Computed values

| crystal | space group | system | functional | remark | result | experimental value |
|---|---|---|---|---|---|---|
| Cd3Ga2Pt3 | Pmm2 | same cell size and shape as Pt3Zn3Ga2 | PBE | - | mean density of states in a window of roughly ±0.2 eV centred on EF 0.428 states/eV per atom | - |
| CHfNNb | R3m | - | vdW-DF-cx | - | mean density of states in a window of roughly ±0.2 eV centred on EF 0.335 states/eV per atom; ⟨vF⟩ 6.610 10⁵ m/s | - |
| CdSe2Ta | P-6m2 | - | PW91 | - | mean density of states in a window of roughly ±0.2 eV centred on EF 0.601 states/eV per atom; ⟨vF⟩ 4.127 10⁵ m/s | - |
| FeBr2 | P42/mnm | - | AM05 | not the ground state | mean density of states in a window of roughly ±0.2 eV centred on EF 1.336 states/eV per atom; spin polarization P close to the Fermi level -99.97 %; largest on-site spin moment 3.534 Bohr magnetons | FeBr2 (P-3m1): ordered moment 4.2 μB (for Fe, 4.2 K) |
| NSiTiZr | R3m | - | WC | - | mean density of states in a window of roughly ±0.2 eV centred on EF 0.541 states/eV per atom; ⟨vF⟩ 4.680 10⁵ m/s | - |
| ordered Ba0.5Ca0.5Sb2 | Pm | (001)-plane biaxial strain: +1.6%, cell clamped out of plane | r2SCAN | doubtful | mean density of states in a window of roughly ±0.2 eV centred on EF 0.144 states/eV per atom | - |
| L10 PtZn | - | - | WC | - | mean density of states in a window of roughly ±0.2 eV centred on EF 0.223 states/eV per atom; ⟨vF⟩ 11.06 10⁵ m/s | - |
| TaVCN | R3m | on the lattice of TaNbCN | r2SCAN | - | mean density of states in a window of roughly ±0.2 eV centred on EF 0.482 states/eV per atom; ⟨vF⟩ 4.172 10⁵ m/s | - |
| Ge2SbV | R3m | - | PBE | - | mean density of states in a window of roughly ±0.2 eV centred on EF 0.862 states/eV per atom; ⟨vF⟩ 2.386 10⁵ m/s | - |
| HfNbSe4 | P2/m | at a pressure of 4 GPa | PBE+D3(BJ) | - | mean density of states in a window of roughly ±0.2 eV centred on EF 0.419 states/eV per atom | - |
| NbSi4TaV2 | Pmmm | at a pressure of 8 GPa | PBE | - | mean density of states in a window of roughly ±0.2 eV centred on EF 0.616 states/eV per atom | - |
| AlZr2 | I4/mcm | (001) in-plane biaxial strain of -0.8% | PBE | - | mean density of states in a window of roughly ±0.2 eV centred on EF 1.070 states/eV per atom | - |
| ScTaSe2Te2 | - | sheet | PBEsol | - | mean density of states in a window of roughly ±0.2 eV centred on EF 0.280 states/eV per atom | - |
| FeCoPtNi | Pmmm | - | revTPSS | - | mean density of states in a window of roughly ±0.2 eV centred on EF 0.555 states/eV per atom; ⟨vF⟩ 4.363 10⁵ m/s; spin polarization P close to the Fermi level -35.38 %; largest on-site spin moment 2.906 Bohr magnetons | - |
| V2Co3Cu3 | C2/m | -1.5% uniaxial strain along [001] | PBE | - | mean density of states in a window of roughly ±0.2 eV centred on EF 0.665 states/eV per atom; strain energy per atom 1.094 meV atom⁻¹; axial stress under uniaxial loading (tensile positive) -2.031 GPa | - |
| Cl2Cu5F3 | R-3m | at a pressure of 3 GPa | PBEsol | - | mean density of states in a window of roughly ±0.2 eV centred on EF 0.416 states/eV per atom | - |
| Ba2Se6TiZr | Pmm2 | at a pressure of 6 GPa | AM05 | doubtful: the k-mesh, or the interpolation on it, may be too coarse | mean density of states in a window of roughly ±0.2 eV centred on EF 0.140 states/eV per atom | - |
| IrNiSi4 | R-3m | at a pressure of 2.5 GPa | PBEsol | - | mean density of states in a window of roughly ±0.2 eV centred on EF 0.213 states/eV per atom | - |
| Cd3Y | Fm-3m | - | LDA | - | mean density of states in a window of roughly ±0.2 eV centred on EF 0.309 states/eV per atom; ⟨vF⟩ 8.537 10⁵ m/s | - |
| CoNi2Ru | C2/m | same cell size and shape as FeCoNi2 | LDA | doubtful | mean density of states in a window of roughly ±0.2 eV centred on EF 1.478 states/eV per atom | - |
| FMg2MoP2 | P-6m2 | - | r2SCAN | - | mean density of states in a window of roughly ±0.2 eV centred on EF 0.261 states/eV per atom | - |
| SnZn3 | I4/mmm | - | r2SCAN | - | mean density of states in a window of roughly ±0.2 eV centred on EF 0.320 states/eV per atom; ⟨vF⟩ 14.69 10⁵ m/s | - |
| Al | Fm-3m | - | PBE | - | mean density of states in a window of roughly ±0.2 eV centred on EF 0.388 states/eV per atom; ⟨vF⟩ 14.99 10⁵ m/s; Hill shear modulus 32.38 GPa; Young's modulus (Voigt–Reuss–Hill average) 85.38 GPa; single-crystal elastic constant C11 115.2 GPa; single-crystal elastic constant C12 60.07 GPa | shear modulus 25 GPa (fcc, 298 K), Young's modulus 70 GPa (fcc), C11 108 GPa (fcc, single crystal, 298 K), C12 61 GPa (single crystal, 300 K) |
| CGe2Si2Sn | Imm2 | (001) in-plane biaxial strain of +1.2% | PBE | - | mean density of states in a window of roughly ±0.2 eV centred on EF 0.225 states/eV per atom | - |